Computed values

* gas-phase protolysis V(N(CH₃)₂)4 + CH₃OH → V(N(CH₃)₂)3(CH₃O) + HN(CH₃)₂: ωB97M-V//ωB97X-D3(BJ) (remark: this method missed its lab check on activation energies) activation enthalpy at 298 K (from separated reactants, doublet path) 10.8 kJ/mol
* bixbyite In₂O₃, hydrogen–oxygen defect pair (Hᵢ–Oᵢ), μ_tot(q = 0) = 1 μB, μ_tot(q = -1) = 0 μB: HISS + one-dimensional multiphonon theory with HSE06 coupling (remark: one charge is never the lowest (negative U); depends on where the coupling is taken; such values missed their lab check badly, and real capture can be far faster) direct multiphonon capture cross-section at 300 K (electron capture at charge 0) 2.8e-16 cm²
* gas-phase dissociative electron attachment e⁻ + Ru(NH2)(hfac)(CO)2 → Ru(hfac)(CO)2 + NH2⁻, hfac: hexafluoroacetylacetonato: B2GP-PLYP-D3(BJ)//ωB97X-D3(BJ) (remark: not checked against measurements) thermochemical threshold energy at 0 K 1.59 eV
* vapor-phase conversion of RhCl₃ to Rh(CH₃C(O)O)Cl₂ by protonolysis with CH₃C(O)OH (byproduct HCl): ωB97M-V//ωB97X-D3(BJ) (remark: this method missed its lab check on activation energies; a ground state's spin is unsure) activation enthalpy at 298 K (from separated reactants, triplet path) -23.8 kJ/mol
* the reaction Ni(tmeda)Cl* → NiCl* + tmeda* on Ni/Si-terminated NiSi(010) (axes b < a < c), tmeda: tetramethylethylenediamine: r²SCAN+rVV10//rev-vdW-DF2 (remark: this method puts whole depositions too far uphill) reaction energy (each species adsorbed separately) -0.33 eV
* silicon–silicon bond cleavage of SiH₃–SiH₃ by water in aqueous solution, modelling silicon, direct reaction in pure water with 2 more waters included explicitly, no intermediate adduct: LC-ωPBE-D3(BJ)/SMD//B3LYP-D4 (remark: this method missed its lab check) Gibbs energy barrier at 25 °C (largest rise from the reactants or any minimum reached first) 160.6 kJ/mol, log10 of the Eyring rate per bond in s⁻¹ (25 °C, in pure water) -15.3
* the reaction MoO2I2* → MoOI2* + O* on Mo(321) precovered with 10.8 H per nm², 1.11 nm² cell: optB88-vdW//rev-vdW-DF2 (remark: the same calculation in rev-vdW-DF2 missed its lab check on clean surfaces' barriers; the layer rearranges into a higher form than its reference, and a lower one may exist; it may split as it lands) activation barrier from the adsorbed reactant 0.62 eV
* bare (1̄11) surface of monoclinic ZrO₂, surface Zr atom (bonded to 6 O, and to N of the adsorbate; 1.4 Å below the adsorbate-free surface's top heavy atom) beside intact adsorbed NF3, adsorbate coverage of 0.75 per nm²: HSE06 ΔSCF on r²SCAN+rVV10 geometries (remark: its lab check passed, but had no case like this; its calibration, in a metal, may not carry over; at best metastable, as a reacted form is lower; less sure for a transition metal in a compound) core-level Zr 3d5/2 binding energy (from the vacuum level of the adsorbate-free surface, calibrated to one measured line) 186.83 eV
* the aqueous cleavage of the Ge-O bond of Ge(OH)3-OGe(OH)3 (a cluster model of GeO2) by H3PO4, 4 further explicit waters, etchant at 1 mol/L, associative path: PBE0-D3(BJ)/SMD//B3LYP-D4 (remark: this method missed its lab check) Gibbs energy of the reactant complex relative to the separated reactants (25 °C) -1.6 kJ/mol, Gibbs energy of the first transition state relative to the separated reactants (Ge-O forms, 25 °C) 28.1 kJ/mol, Gibbs energy of the first intermediate relative to the separated reactants (adduct, 25 °C) 16.4 kJ/mol, Gibbs energy of the second transition state relative to the separated reactants (H transfer, 25 °C) 23.0 kJ/mol, Gibbs energy of the second intermediate relative to the separated reactants (adduct, 25 °C) 22.3 kJ/mol, Gibbs energy of the third transition state relative to the separated reactants (Ge-O breaks, 25 °C) 26.2 kJ/mol
* theta-Al₂O₃, hafnium–silicon defect pair (Hf_Al–Si_Al), charge -2, Cs symmetry, atom: the defect's Si, with 4 O as neighbours: PBEsol at r²SCAN's lattice single-atom (Einstein) wavenumber (stiffest axis, with all other atoms held) 512 cm-1
* amorphous 5:1:6 indium-gallium-zinc oxide, O atom (of a hydroxyl; neighbours Zn at 2.01 Å (which has 4 O), In at 2.21 Å (6 O), In at 2.22 Å (6 O); H at 0.984 Å; 0.98 Å from the defect) at interstitial H (charge +1; as a hydroxyl; nearest metals Zn at 2.4 Å, Ga at 2.5 Å, In at 2.7 Å, In at 2.7 Å and In at 3.0 Å), broadening of 1 eV, energy axis shifted so the ZnO peak matches experiment: r²SCAN with half a core hole (remark: such values missed their lab check; a learned potential made the glass; includes a lasting rearrangement of the glass) onset of the O K-edge absorption (where the cross-section reaches 0.25 Mb) 533.88 eV, centroid of the O K-edge absorption (over 528 to 548 eV) 540.07 eV, peak energy of the O K-edge absorption (the only peak) 539.7 eV
* gaseous GeCl2(OiPr), name: dichloro(isopropoxo)germanium: G0W0@ωB97X-D3(BJ)//ωB97X-D3(BJ) (remark: not checked against measurements) binding energy of occupied level 7 (counted from the highest, with levels of like energy grouped) 12.0 eV, binding energy of occupied level 8 (counted from the highest, with levels of like energy grouped) 12.2 eV, binding energy of occupied level 9 (counted from the highest, with levels of like energy grouped) 12.6 eV, binding energy of occupied level 10 (counted from the highest, with levels of like energy grouped) 12.9 eV, binding energy of occupied level 11 (counted from the highest, with levels of like energy grouped) 13.2 eV, binding energy of occupied level 12 (counted from the highest, with levels of like energy grouped) 13.3 eV
* tetragonal InAlP₂ in P4̄m2, ruthenium-for-aluminum substitution: DD-RSH-CAM (remark: a charge may not be stable) lowest stable charge -2 e
* conversion of the ring species cyclo[C(CHCH₂)CHCHCHCH]* to cyclo[C(CHCH)CHCHCHCH]* with release of H* onto Rh(100): optB88-vdW//rev-vdW-DF2 (remark: the same calculation in rev-vdW-DF2 missed its lab check) activation barrier from the adsorbed reactant 0.60 eV
* monolayer α-In₂Se₃-type Al₂SSe₂ whose planes run Se, Al, S, Al, Se from the bottom, in a form that is polar, but stacked as AbBaC, on its own relaxed lattice: r2SCAN (remark: not checked against measurements) energy relative to the polar form 7.68 meV per 5-atom cell
* fluorinated wurtzite ZnO(101̄0) with 11.9 F/nm², ligand transfer F* + Ga(NMe2)3 → NMe2* + GaF(NMe2)2, which hands NMe2 to a top Zn atom (originally bonded to 4 F and 1 O), 1.34 nm² surface cell: r²SCAN+rVV10 (remark: this method missed its lab check on barriers; a higher saddle may lie on the way; a more strongly bound state lies off this path; the path was followed in a higher electronic state; the surface is metastable, as it has a lower form) overall barrier (largest rise from any state to a later one, desorption included) 1.77 eV
* interstitial O in amorphous In-Zn-O with an In/Zn atomic ratio of 2/1, mean value over the sites: HISS (remark: a learned potential made the glass; not checked against measurements; it may sooner change its charge at most sites; a lower hop is often missed) lowest single-hop barrier (charge -2, the spare oxide ion moves on) 0.99 eV, lowest single-hop barrier (charge 0, the O-O bond passes to another pair of O) 1.82 eV
* hexagonal VSi₂ in P6₂22, migration of the fluorine interstitial, highest saddle point along the three-dimensional migration path, F adjacent to 2 Si and 1 V: r2SCAN shortest F-Si distance 1.69 Å, shortest F-V distance 1.94 Å, distance of F from the nearest ideal Si site 1.13 Å, length of F's hop 1.45 Å
* Ti in P63/mmc, free-standing 0.51 nm thick (10-10) film, 4 atomic layers, both faces Ti-terminated and cut 0.85 Å above the next layer, 300 K, current along [1-210], by projection on atomic spheres: r2SCAN (remark: a lower magnetic state may have been missed; magnetic here, unlike the bulk, perhaps spuriously; functionals differ widely on its moments) share of the ballistic conductance (layer 1 from the top) 26.3 %, share of the ballistic conductance (layer 2 from the top) 23.7 %
* Al(N(CH₃)₂)Cl* -> AlCl* + N(CH₃)₂* on D023-ZrAl₃(110), Al terminated: harmonic transition-state theory on rev-vdW-DF2 (remark: this method missed its lab check on barriers) log10 of the forward rate constant in s⁻¹ (200 °C) 4.2, log10 of the forward rate constant in s⁻¹ (300 °C) 5.8, log10 of the forward rate constant in s⁻¹ (400 °C) 7.0, log10 of the backward rate constant in s⁻¹ (300 °C, per site at unit coverages) 6.9
* ZB InP, beryllium–silicon defect pair (Be_In–Si_In), charge 0, atom: P with 1 Si at 2.31 Å, 1 Be at 2.37 Å and 2 In at 2.62 Å, 2.3 Å from the defect: PBEsol ΔSCF on r²SCAN geometries (remark: such values missed their lab check, which had only other elements; one k-point can split like atoms by about 0.3 eV) core-level P 2p binding-energy shift (relative to the perfect crystal) 0.31 eV
* Si(100)-2×1 fully covered by H-Si-Si-H dimers, recoil ejection of SiH from the surface, whole-group kick to SiH, θ = 50° from the outward normal, φ random over open azimuths, E_recoil = 10.14 eV, 3 Si-Si bonds to the surface, Si 1.39 Å below the top atom, A = 1.18 nm², T = 0 K, one run: r²SCAN molecular dynamics gain in potential energy (at 155.13 fs) 7.66 eV, gain in potential energy (at 259.48 fs) 7.84 eV
* α-cristobalite SiO₂(101) at a coverage of 4.9 NH₂ nm⁻², band of the symmetric N-H stretch of weakly hydrogen-bonded NH2 bonded to Si (2 modes per cell) at the reacting site after the step N-H* + HfCl4 → N-HfCl3* + HCl, cell area 1.6 nm²: rev-vdW-DF2 (remark: one of several forms of this termination; the product may have lower forms) mean length of the stretching bonds 1.025 Å
* Ru in P6₃/mmc, ordered alloy formed by replacing 1 out of every 16 Ru atoms with Ge, charge-neutral Ru₁₅Ge cell with P6̄m2 symmetry: r2SCAN mean lattice constant a (of the host's cell) 2.708 Å, mean lattice constant c (of the host's cell) 4.267 Å